Computed values

According to r2SCAN meta-GGA, AlGa3Sb3P (space group R3m) has an electron effective mass of 0.16 electron masses.
According to RS-DDH+SOC, BaPbBr$_4$ (space group #2) has a calculated band gap of 4.07 eV.
According to r2SCAN meta-GGA, δ′-niobium nitride (space group #194) has a lattice constant a of 2.970 Å, a lattice constant c of 5.581 Å, a density of 8.330 g/cm³, a mean distance to the nearest neighbour of 2.211 Å and a mean distance from Nb to its 6 nearest neighbours of 2.211 Å. In experiments on it, a = 2.967, c = 5.538 Å (B8_1). In experiments on NbN (δ, cubic, Fm-3m), the density is 8.3 g/cm³.
At the SCAN level, SnTiO3 (space group P21/m) (remark: doubtful: it includes the strain energy of another functional's geometry) shows a formation energy of -2.55 eV per atom.
At the GGA-PBEsol level, Ga$_2$SiS (space group #122) (+2% uniaxial strain parallel to [100]) shows an energy relative to the unstrained cell of 1.704 meV/atom and a uniaxial stress, positive in tension of 1.309 GPa.
At the rev-vdW-DF2 level, Nb$_4$MoAl (space group #123) shows a density of states within about 0.2 eV of the Fermi level of 0.591 states/eV per atom.
According to GGA-PBEsol, B2 TiRu (space group Pm-3m) (-1.5% uniaxial strain along [111]) has a lowest optical phonon at the zone centre (negative if imaginary) of 228.4 cm⁻¹.
According to PET-MAD-S 1.6 (machine-learned potential), NbVAl$_2$ (space group #139) has a lowest optical phonon at the zone centre (negative if imaginary) of 156.8 cm⁻¹.
At the GGA-PBEsol level, Cu4Pt (space group C2/m) (remark: doubtful: it relaxed to a cell whose proportions differ from the given one's by over 8%) shows a phonon-limited resistivity at 300 K of 3.0 μΩ cm.
According to r2SCAN meta-GGA, LaSc$_2$O$_4$I (space group #123) has a calculated smallest direct gap of 2.253 eV.
According to r2SCAN meta-GGA, Sc$_3$Y$_2$GaN$_6$ (space group #187) has a lattice constant a of 3.825 Å, a lattice constant c of 13.65 Å, a density of 4.477 g/cm³ and a mean distance to the nearest neighbour of 2.137 Å.
At the GGA-PBEsol level, CaHe$_2$SnF$_6$ (space group #225) (remark: doubtful) shows a hole mass (harmonic mean over directions) of 4.226 m_e.
At the optB88-vdW level, Al$_2$SSe$_2$ (space group #8) (remark: doubtful: it includes the strain energy of another functional's geometry) shows a formation energy of -1.04 eV per atom.
At the GGA-PBEsol level, TaNbCSn (space group P-3m1) shows a phonon-limited resistivity at 300 K of 14.7 μΩ cm.
According to LDA (VWN), CaCdYZn (space group #99) (at the lattice parameters of CaMgYZn) has a density of states within about 0.2 eV of the Fermi level of 0.800 states/eV per atom and a mean Fermi velocity of 3.441 10⁵ m/s.
According to Hartree-Fock, BaSrCrTaO6 (space group F-43m) (remark: not the ground state) has a magnetic moment of 0.30 μB per atom.
According to r2SCAN meta-GGA, SrLa (space group #164) (at the lattice parameters of CaLa) has a mean distance to the nearest neighbour of 3.692 Å and a mean distance from the Sr site to its 12 nearest neighbours of 3.937 Å.
At the HSE06 hybrid DFT level, Al<sub>2</sub>GaInSb<sub>2</sub>As<sub>2</sub> (space group Cm, no. 8) shows a formation energy of -0.05 eV per atom.
At the r2SCAN meta-GGA level, HfTa$_2$ (space group #187) (at the lattice parameters of HfZr$_2$) shows a mean distance to the nearest neighbour of 2.979 Å and a mean distance from the Ta site to its first shell of neighbours of 3.224 Å.
According to optB88-vdW, HfZrRe4 (space group F-43m) has a volume of 17.5 Å³ per atom.
At the GGA-PBEsol level, KGeAs (space group #156) (remark: doubtful: the gap is so narrow that the bands may be inverted) shows a hole mass (harmonic mean over directions) of 0.252 m_e.
At the GGA-PBEsol level, Ag$_2$HgSnS$_2$Se$_2$ (space group #42) shows a bulk modulus of 57 GPa.
At the PET-MAD-S 1.6 (machine-learned potential) level, KBiSSe (space group #160) shows a shear modulus (Hill average) of 21.65 GPa, a Young's modulus (Hill average) of 54.21 GPa, an elastic constant C11 of 69.57 GPa, an elastic constant C12 of 20.26 GPa, an elastic constant C13 of 23.42 GPa and an elastic constant C33 of 55.42 GPa.
At the GAM level, lithium indium telluride (space group #164) (remark: doubtful: the gap is so narrow that the bands may be inverted) shows an electron effective mass of 0.25 electron masses.